| compound | system | functional | remark | ΔE_rxn per atom removed (overall reaction) [eV] |
|---|---|---|---|---|
| CoCl2(10-14) with one added CoCl2 unit | reaction Co* + 2 Cl* + 2 HCOOH(g) → Co(HCOO)2(g) + 2 HCl(g) at the added Co atom (originally bonded to 4 Cl), 1.49 nm² surface cell | r2SCAN+rVV10 | this method missed its lab check on which materials etch | 1.78 |